With rev-vdW-DF2, we obtain for the band of the umbrella of CH3 bonded to Si (3 modes per cell) at the reacting site before the step O-SiMe3* + SiCl4 → O-SiCl3* + SiMe3Cl (earlier: SiMe3(NMe2) binds at O-H and loses NMe2 as HNMe2) on α-cristobalite SiO2(101) surface with 4.9 single silanol groups per nm² (supercell cross-section 1.6 nm²) (remark: not checked against measurements) an infrared band strength per cell for out-of-plane polarisation of 17 km/mol. With RPBE//r2SCAN+rVV10, we obtain for the etch step (*Ge)2(*GeH)Ge(SH) + HF(g) + H2O(g) → (*Ge)2GeF(SH) + *GeH2 + H2O(g) (HF breaking the Ge-Ge dimer bond, with H2O as the proton's relay) on Ge(100)-(2×1) with one SH and one H on each dimer, all SH on the same side of the dimer row (site atom Ge initially bonded to S (2.26 Å) and three Ge (2.45, 2.46, 2.50 Å), 1.28 nm² supercell) (remark: not checked against measurements) a coadsorption energy of the two molecules before reaction (negative = bound) of -0.39 eV, a reaction energy from the separated reactants to the separated products of 0.21 eV, a final-state energy before desorption, relative to the separated reactants of 0.28 eV and a desorption energy of the volatile product of -0.07 eV. With LAK on r2SCAN geometries, we obtain for an O atom (bonded to 3 In and 1 Ga; 3.42 Å from the defect) at an O vacancy holding one H (charge +1; as H on metal; the missing O was bonded to 4 In; nearest metals In at 2.1 Å, In at 2.1 Å, In at 2.4 Å, In at 2.5 Å and Ga at 3.4 Å) in amorphous oxide of In and Ga in the atomic ratio 2:1 (remark: such values missed their lab check; a learned potential made the glass) a ¹⁷O quadrupolar coupling constant C_Q of 3.16 MHz. Calculations on a Ga atom (neighbours O at 1.85, 1.87 and 1.87 Å; H at 1.61 Å; nearest metal Zn at 2.87 Å; 1.61 Å from the defect) at an O vacancy holding one H (charge +1; as H on metal; the missing O was bonded to 2 Ga and 2 Zn; nearest metals Zn at 1.7 Å, Ga at 1.9 Å, Ga at 2.3 Å, Zn at 2.4 Å and Ga at 3.4 Å) in amorphous In-Ga-Zn oxide (In:Ga:Zn = 1:3:2) with LAK ΔSCF on r2SCAN geometries (remark: not checked against measurements; a learned potential made the glass; without the cell's charged background, about 0.2 eV higher per unit of positive charge) yield a ΔBE(Ga 2p) relative to the Ga mean in the defect-free film of 0.22 eV. With r2SCAN on r2SCAN+rVV10 geometries, we obtain for W in place of Hf at the 180° domain wall on (100) in polar orthorhombic (Pca21) HfO2 (with the tetragonal pattern reversed and the polar layers in register, charge +2, defect at (0, 0, 0) of the non-polar parent's cell, one defect per 51 Å² of wall) (remark: not checked against measurements; uncorrected for its images' field, which can attract the wall) a trapping energy of the defect at the domain wall, positive if attractive of 0.160 eV and an absolute domain-to-domain energy difference of the defect of 0.003 eV. With rev-vdW-DF2, we obtain for the reaction MoO2(acac)2* → MoO2(acac)* + acac* on Mo(110) precovered with 1.7 acac per nm² (1.75 nm² cell, acac: acetylacetonate) (remark: this method missed its lab check on clean surfaces' barriers; the layer rearranges into a higher form than its reference, and a lower one may exist; the search may have missed a lower arrangement of the layer) an activation energy (Ea) relative to the adsorbed reactant state of 1.08 eV, an energy of the activated complex relative to the reactant in the gas phase of -4.36 eV and a TS energy shift, covered minus clean surface, gas-referenced of 1.60 eV. Calculations on AlH(CH3)Cl adsorbed on Al/Cu-terminated θ-CuAl2(101) with optB88-vdW//rev-vdW-DF2 (remark: the same calculation in rev-vdW-DF2 missed its lab check) yield a chemisorption or physisorption energy (negative if bound) of -1.46 eV and a ΔE_form (ref. Al(s), CH4(g), HCl(g), H2(g)) of -1.70 eV. With r2SCAN-D4//ωB97X-D3(BJ), we obtain for the gas-phase silylation Mo((CH3)3CN)2Cl2 + SiH4 → Mo((CH3)3CN)2(SiH3)Cl + HCl (remark: not checked against measurements) an enthalpy of the singlet transition state relative to the separated reactants at 298 K of 121.7 kJ mol⁻¹. With HSE06 on r2SCAN geometries, we obtain for an O atom (bonded to 2 In and 2 Ga; 2.96 Å from the defect) at interstitial H (charge -1; as a hydroxyl; nearest metals Ga at 2.4 Å, Ga at 2.5 Å, In at 3.1 Å, Ga at 3.3 Å and Ga at 3.3 Å) in amorphous In-Ga-Zn oxide (In:Ga:Zn = 1:2:1) (remark: such values missed their lab check; a learned potential made the glass; metals trap two of the electrons, and in HSE06 such forms are almost never as stable as charge +1; includes a lasting rearrangement of the glass; the sign means little, as η is near 1) a ¹⁷O quadrupolar coupling constant C_Q of -3.57 MHz. Calculations on a Ga atom (bonded to 5 O; 3.75 Å from the defect) at interstitial H (charge -1; as H on metal; nearest metals Zn at 1.7 Å, Ga at 2.0 Å, In at 2.2 Å, In at 2.3 Å and Zn at 2.9 Å) in a-InGaZnO (In:Ga:Zn = 2:3:1) with HSE06 on r2SCAN geometries (remark: such values missed their lab check; a learned potential made the glass; usually not the lowest form at this charge) yield a C_Q(⁷¹Ga) of 11.1 MHz. Calculations on Fe_6 on clean GaN(10-10) (no chemical reaction with the support) with HSE06+D3(BJ)//r2SCAN+rVV10 (remark: the same calculation in r2SCAN+rVV10 missed its lab check; a larger cell may hold a lower, longer shape; the program warned about an electronic state; the flat form isn't level) yield a flat-lying to heaped or upright conversion energy of 0.69 eV. With rev-vdW-DF2//r2SCAN+rVV10, we obtain for initially bare α-MoO3(010), after replacing 0.8 O per nm² by 2 Cl each (1.29 nm² cell) (remark: a rebuilt layer, which a real surface needn't reach; the slab may be too thin) a vacuum-level shift ΔE_vac from the unmodified surface, with the slab-interior potential as reference of -0.21 eV. Calculations on substitutional Ti on the Al site paired with substitutional Si on the Al site in w-aluminium nitride (charge +1, spin 1/2, about C1 symmetry, nucleus: Ti with 4 N at 1.95 to 2.06 Å, part of the defect and with the most spin) with HSE yield a site spin magnetisation (Voronoi-cell integration) of 0.874 electrons, a PAW-sphere s spin population of the atom of 0.007 electrons, a p-orbital spin population in the atom's PAW sphere of 0.006 electrons and a Nd↑ − Nd↓ in the atom's PAW sphere of 0.825 electrons. With r2SCAN on r2SCAN+rVV10 geometries, we obtain for a C atom (bonded to H, 2 C and Ru; one of 6 alike) of intact adsorbed Ru(EtCp)2 on clean (111) surface of Cu2O (surface coverage 0.81 nm⁻²) (remark: another termination may be more stable; the surface is metastable, as it has a lower form) a Q_Bader of C (ground state) of -0.10 e, a Q_Bader of C (final state, incl. core-hole charge) of -1.21 e, a Bader electron gain ΔN of the adsorbate in response to core ionization (overestimates the transferred charge) of 0.17 and a CLS_max − CLS_min for C 1s over like atoms (initial state) of 0.22 eV. With LAK on r2SCAN geometries, we obtain for a Zn atom (bonded to 4 O; to 5 O without the defect; 2.50 Å from the defect) at an O vacancy with one H 2.3 Å away (charge -1; as H on metal; the missing O was bonded to 2 In and 2 Ga; the metals nearest to the vacant site are In at 1.8 Å, Ga at 2.2 Å, In at 2.4 Å, Ga at 2.4 Å and In at 2.8 Å) in a-InGaZnO (In:Ga:Zn = 3:2:1) (remark: such values missed their lab check; a learned potential made the glass; metals trap two of the electrons, and in HSE06 such forms are almost never as stable as charge +1) a ⁶⁷Zn quadrupole coupling C_Q (eQV_zz/h) of 19.4 MHz. With HSE06 on r2SCAN geometries, we obtain for a Zn atom (bonded to 4 O and 1 H; to 4 O without the defect; 1.85 Å from the defect) at an O vacancy holding one H (charge +1; as H on metal; the missing O was bonded to 2 Ga and 2 Zn; nearest metals Zn at 1.8 Å, Ga at 1.9 Å, Ga at 2.4 Å, Zn at 2.4 Å and Ga at 3.5 Å) in a-InGaZnO (In:Ga:Zn = 1:3:6) (remark: such values missed their lab check; a learned potential made the glass) a ⁶⁷Zn quadrupole coupling C_Q (eQV_zz/h) of -17.2 MHz.